Calculated properties

* Cu3Ni3Pt (P6_3/m, hexagonal): DFT (r2SCAN) Ni spin moment magnitude (with SOC) 0.66 μB, Pt spin moment magnitude (with SOC) 0.29 μB, net spin moment with SOC 2.05 μB per formula unit
* AlINiO6 (P4_2nm, tetragonal): DFT (r2SCAN) Ni spin moment magnitude (with SOC) 1.64 μB